Calculated properties

In3BP4 (space group Pmm2, No. 25) was studied in DFT-PBEsol, where its average volume per atom equals 21 Å3/atom.
Within DFT-HSE06, substitutional Au on the Pb site in CsPbInCl6 (space group P312, No. 149) (1 in 6) (remark: doubtful: it includes the strain energy of another functional's geometry) is found to have a substitution energy of 3.3 eV.
Within SevenNet-l3i5+D3(BJ) (machine-learned potential), a neutral O vacancy in ZnN2O6 (space group Pa-3, No. 205) (36-atom cell, from the pure elements) is found to have an E_f of 1.3 eV.
A neutral Sr vacancy in SrZrGeO5 (space group C2/c, No. 15) (32-atom cell) was studied in DFT-r2SCAN, where its mean outward displacement of first-shell atoms from the defect site equals 0.093 angstrom and its maximum host-atom displacement equals 0.402 angstrom.
A neutral Ni antisite on the Cu site in ZrNi4Cu (space group F-43m, No. 216) (24-atom cell) was studied in DFT-r2SCAN, where its DOS near EF (about ±0.4 eV) equals 0.780 states/eV per atom.
Within BEEF-vdW, the (1 1 0) surface plane of epsilon-dititanium nitride (space group P42/mnm, No. 136) (10.4 Å film) is found to have a computed E_gap of 0.0 eV.
Ga2MnWO8 (space group Cmmm, No. 65) was studied in HSEsol, where its computed E_gap equals 1.8 eV.
The (0 0 1) surface plane of SrLa2SnO6 (space group P21/c, No. 14) (12.0 Å film) was studied in r²SCAN+D3(BJ), where its computed direct gap Eg,dir equals 2.443 eV.
The (1 0 1) surface plane of RhSn2 (space group I4/mcm, No. 140) (8.5 Å film) was studied in DFT-r2SCAN, where its workfunction equals 4.5 eV.
In6Al5GeP10Sb2 (space group Cm) (far pair) was studied in DFT-PBEsol, where its DOS near EF (about ±0.4 eV) equals 0.139 states/eV per atom.
A neutral Mg-on-In antisite (6-fold site) in MgCdIn4O8 (space group R3m) (28-atom cell) was studied in vdW-DF2 (remark: doubtful: a missing or small moment may come from starting with too little spin, or none), where its net spin magnetic moment per cell equals 0.000 μB and its largest atomic spin magnetic moment equals 0.000 μB.
A neutral Al vacancy in Mg4AlSn (space group P4/mmm, No. 123) (24-atom cell) was studied in DFT-PBEsol, where its DOS near EF (about ±0.4 eV) equals 0.308 states/eV per atom.